{"compound": "rhombohedral indium gallium zinc oxide", "space_group": "R3m, no. 160", "system": "Sb_Ga center, modeled as ordered, uncharged defect", "method": "HSE06 hybrid DFT", "remark": "its small supercell probably lowers the symmetry", "distance from Sb to O (the nearest O) [Å]": 2.06, "stretching force constant between Sb and O (the nearest O) [eV/Å²]": 9.8, "distance from Sb to O (the 2nd nearest O) [Å]": 2.11, "stretching force constant between Sb and O (the 2nd nearest O) [eV/Å²]": 6.1, "distance from Sb to O (the 3rd nearest O) [Å]": 2.12, "stretching force constant between Sb and O (the 3rd nearest O) [eV/Å²]": 4.1}